Calculated properties

With r²SCAN+rVV10, we obtain for the reaction O-Zr(NMe2)3* + N2H4 → O-Zr(NMe2)2(NHNH2)* + HNMe2 (co-reactant's ligand exchange; following O-H* + Zr(NMe2)4 → O-Zr(NMe2)3* + HNMe2; the grafted Zr is bonded to one O and one OH of the surface) on α-cristobalite SiO2(101) with 4.9 single silanols per nm² (1.63 nm² cell) (remark: the starting surface has a lower form) a highest occupied level of the slab relative to the vacuum level before the reaction of -4.99 eV, a lowest unoccupied orbital energy of the unreacted slab on the vacuum scale of -1.19 eV and a change in outward dipole moment per cell from the initial surface to the transition state of 0.39 e Å.